First-principles data

Cs₂CrH₅ in P4/mmm was studied in DFT-HSE06, where its calculated least direct gap equals 3.61 eV.
C₂₆H₃₂CaN₂O₁₄P₂ in P-1 was studied in DFT-HSE06, where its calculated least direct gap equals 3.58 eV and its calculated band gap with spin-orbit coupling equals 3.58 eV.